AlIn3As4 in Fmm2, No. 42; HSE06; calculated energy band gap 0.94 eV
In8Ag3CuAu2 in P1, No. 1; r2SCAN+D3(BJ)-ATM; density of states within about 0.4 eV of the Fermi energy 0.365 states/eV per atom
Al5NP3As in Imm2, (010) surface, 5.7 Å film; PBEsol; surface energy 1.03 J/m²
HfO2 (100) in C2/m, No. 12, 10.3 Å film; HSE06; calculated Eg^dir 5.693 eV; vs lab value: bulk HfO2 (phase not stated): smallest direct gap 5.9 eV
Al9NbTi2 in I4/mmm, No. 139, point defect Al_Nb⁰, 48-atom cell, from the pure elements; optB88-vdW (remark: doubtful: it includes the strain energy of another functional's geometry); defect formation enthalpy ΔHf 2.22 eV
Bi4Pt2Rh, (001)-oriented slab, about 12 Å thick (on the ordered crystal's own axes), with Sn for the outermost Bi; HISS+SOC; calculated energy band gap 0.00 eV
PdRhBaSb2, (100)-oriented slab, about 9 Å thick (on the ordered crystal's own axes), with Co for the outermost Rh; PBEsol; magnetic moment per atom 0.10 μB per atom
In2La6NO in Fm-3m, No. 225, point defect C_i⁰, 40-atom cell, from the pure elements; MACE-MPA-0 (machine-learned potential); defect formation enthalpy ΔHf 1.00 eV